First-principles data

RuO3* → RuO2* + O* on Ru(10-15) was studied in rev-vdW-DF2 (remark: this method missed its lab check; the barrier may be too low, as DFT didn't follow the whole path), where its intrinsic activation energy of the surface step, from the adsorbed reactant equals 0.16 eV and its saddle-point energy with respect to the gaseous reactant equals -6.20 eV.

NHN* → NH* + N* on Rh(211) was studied in r2SCAN+rVV10//rev-vdW-DF2 (remark: the same calculation in rev-vdW-DF2 missed its lab check; the slab's lower magnetic state isn't used), where its intrinsic activation energy of the surface step, from the adsorbed reactant equals 0.52 eV.

Within optB88-vdW//rev-vdW-DF2, the reaction SiH3OC(CH3)(CHC(CH3)(O))* → SiH2OC(CH3)(CHC(CH3)(O))* + H* on Mo(321) (remark: the same calculation in rev-vdW-DF2 missed its lab check; a lower, chelated state may have been missed; it probably has a faster way to split) is found to have an intrinsic activation energy of the surface step, from the adsorbed reactant of 0.27 eV.